Computed values

* cubic Laves phase TaCo2: DFT-PBE lattice constant a 6.718 Å, density 13.09 g/cm³, mean distance to the nearest neighbour 2.512 Å; vs experiment: a = 6.752 Å (C15); TaCo2 (α, MgZn2 type, P63/mmc): density = 12.73 g/cm³ (X-ray density, X-ray diffraction)
* B2 Ir1 Mn1 P2 [P1]: DFT-PBEsol lattice constant a 3.224 Å, lattice constant b 4.155 Å, lattice constant c 5.341 Å, density 8.085 g/cm³, mean distance to the nearest neighbour 2.010 Å, shortest distance from Ir to its first shell of neighbours 2.070 Å
* TiSiO4 [Pmmm], at 5 GPa: DFT (r2SCAN) lattice constant a 2.793 Å, lattice constant b 6.207 Å, lattice constant c 6.239 Å, density 4.297 g/cm³, mean distance to the nearest neighbour 1.824 Å, mean distance from the Ti site to its 6 nearest neighbours 1.906 Å
* chromium disulfide [Fd-3m]: DFT-PBEsol lattice constant a 9.299 Å, density 3.837 g/cm³, mean distance to the nearest neighbour 2.319 Å, shortest distance from S to its first shell of neighbours 2.319 Å, longest distance from S to its first shell of neighbours 2.319 Å
* Cd2 Mg1 S2 Se1 [P3m1]: DFT-PBE lattice constant a 4.211 Å, lattice constant c 10.28 Å, density 4.128 g/cm³, mean distance to the nearest neighbour 2.534 Å
* Na2AlBC2 [P-6m2], at 2 GPa: DFT-PBEsol lattice constant a 3.147 Å, lattice constant c 8.505 Å, density 2.453 g/cm³, mean distance to the nearest neighbour 2.113 Å, shortest distance from C to its first shell of neighbours 1.817 Å, longest distance from C to its first shell of neighbours 1.817 Å
* intermetallic Ta3Co8Al [C2/m]: DFT-PBE lattice constant a 8.810 Å, lattice constant b 5.344 Å, lattice constant c 6.790 Å, density 11.70 g/cm³, mean distance to the nearest neighbour 2.481 Å, β of the conventional cell 112.4 °
* Hf2WVO8 (hafnium tungsten vanadium oxide) [Cmmm], under biaxial strain of +1% in the (100) plane: DFT (r2SCAN) lattice constant a 6.685 Å, lattice constant b 6.831 Å, lattice constant c 6.343 Å, density 8.252 g/cm³, mean distance to the nearest neighbour 1.979 Å, shortest distance from Hf to its first shell of neighbours 2.028 Å
* SnMoS4 (tin molybdenum sulfide) [P-6m2], under biaxial strain of -0.75% in the (0001) plane: PBE+D3(BJ) lattice constant a 3.342 Å, lattice constant c 11.91 Å, density 4.942 g/cm³, mean distance to the nearest neighbour 2.493 Å, shortest distance from Mo to its first shell of neighbours 2.447 Å, longest distance from Mo to its first shell of neighbours 2.447 Å
* intermetallic LaNiGa2 [Cmmm], ε_[010] = +3.6%, uniaxial: DFT-PBE lattice constant a 4.237 Å, lattice constant b 18.36 Å, lattice constant c 4.199 Å, density 6.851 g/cm³, mean distance to the nearest neighbour 2.679 Å, shortest distance from Ga to its first shell of neighbours 2.489 Å
* FeNiB2 (iron nickel boride) [I-4m2]: DFT-PBE lattice constant a 2.954 Å, lattice constant c 14.72 Å, density 7.037 g/cm³, mean distance to the nearest neighbour 1.957 Å, shortest distance from B to its first shell of neighbours 1.804 Å, longest distance from B to its first shell of neighbours 1.804 Å
* Fe2Mn2O7 [Fdd2]: PBE+U lattice constant a 8.958 Å, lattice constant b 19.28 Å, lattice constant c 6.649 Å
* Al1 As2 Ga2 P1 [I-4m2]: DFT-PBEsol lattice constant a 3.953 Å, lattice constant c 16.80 Å, density 4.395 g/cm³, mean distance to the nearest neighbour 2.412 Å
* Mg4MnO5 [R-3m]: DFT-PBE lattice constant a 3.034 Å, lattice constant c 37.31 Å, density 3.888 g/cm³, mean distance to the nearest neighbour 2.137 Å, shortest distance from Mg to its first shell of neighbours 2.120 Å, longest distance from Mg to its first shell of neighbours 2.137 Å
* ordered In0.5Ga0.5Bi [P4/mmm]: DFT-PBE lattice constant a 4.033 Å, lattice constant c 6.933 Å, density 8.873 g/cm³, mean distance to the nearest neighbour 3.317 Å, shortest distance from Bi to its first shell of neighbours 3.296 Å, longest distance from Bi to its first shell of neighbours 4.033 Å
* gallium(III) sulfide [R-3c], under biaxial strain of +1.2% in the (0001) plane: DFT-PBE lattice constant a 6.283 Å, lattice constant c 16.69 Å, density 4.115 g/cm³, mean distance to the nearest neighbour 2.432 Å, shortest distance from Ga to its first shell of neighbours 2.432 Å, longest distance from Ga to its first shell of neighbours 2.578 Å; vs experiment: unstrained Ga2S3 (hexagonal): density = 3.7 g/cm³